{"compound": "SnSiGe2", "space_group": "Pmm2", "system": "at 3 GPa", "method": "HSE06 hybrid DFT", "computed smallest valence-to-conduction band gap at the same k-point [eV]": 0.679}
{"compound": "AuCuF6", "space_group": "R-3, #148", "method": "r2SCAN meta-GGA", "remark": "doubtful: two programs disagree under PBEsol", "average nearest-neighbor distance [angstrom]": 1.950}
{"compound": "NbPt3", "space_group": "Pm-3m, #221", "method": "optPBE-vdW", "bulk modulus [GPa]": 240}
{"compound": "ordered Mg0.4Cd0.6S0.8Se0.2", "space_group": "R3m, #160", "method": "DFT (PBEsol)", "remark": "doubtful", "orientationally averaged electronic relative permittivity εr,∞": 5.567, "n_avg (long-wavelength limit, mean over directions)": 2.359}
{"compound": "W3Al5", "space_group": "Pmmm, #47", "method": "HSE03", "computed energy gap [eV]": 0.00}
{"compound": "monteponite (CdO)", "system": "-2.25% biaxial strain parallel to (110), zero out-of-plane strain", "method": "HSE06 hybrid DFT", "frequency of the lowest Γ-point optical mode (negative values denote imaginary frequencies) [cm⁻¹]": 271.9}
{"compound": "KNa2ZnH5", "space_group": "Immm, #71", "system": "-0.5% equibiaxial strain in (001)", "method": "r2SCAN meta-GGA", "maximum distance from K to its first-shell neighbors [angstrom]": 2.875, "out-of-plane strain ε⊥ for the (001) orientation [%]": 0.231}
{"compound": "Zr2Nb2VN5", "space_group": "P3m1", "system": "on the lattice of Ta2Nb2VN5", "method": "r2SCAN meta-GGA", "phonon contribution to the basal-plane electrical resistivity at 300 K [uOhm cm]": 24.96, "c-axis resistivity due to electron-phonon scattering at 300 K [uOhm cm]": 129.7, "electron-phonon coupling strength λ": 0.360, "electron mean free path (EMFP) at 300 K [nm]": 7.273}
{"compound": "C3BrN", "space_group": "P21/m, #11", "system": "using the C3ClN cell parameters", "method": "rVV10", "remark": "doubtful: it relaxed to a cell whose proportions differ from the given one's by over 8%", "frequency of the lowest Γ-point optical mode (negative values denote imaginary frequencies) [cm⁻¹]": 50.43}
{"compound": "ε-Fe", "system": "-0.75% equibiaxial strain in (11-20)", "method": "HSE06 hybrid DFT", "DOS near EF (about ±0.2 eV) [states/eV per atom]": 0.779, "mean Fermi velocity ⟨vF⟩ [10⁵ m/s]": 5.453, "energy relative to the unstrained structure [meV/atom]": 1.800, "average in-plane normal stress (+ tensile, − compressive) [GPa]": -5.249}
{"compound": "SrMg2SbBi", "space_group": "P3m1, #156", "method": "DFT (PBEsol)", "direction-averaged hole mass mh (harmonic mean) [m_e]": 0.159, "Hill shear modulus [GPa]": 25.28, "Young's modulus (Voigt–Reuss–Hill average) [GPa]": 62.21, "elastic constant C11 [GPa]": 74.56, "elastic constant C12 [GPa]": 24.47}
{"compound": "Zr2PtS4Se2", "space_group": "P3m1, #156", "method": "rVV10", "atomic volume [Å³/atom]": 22.8}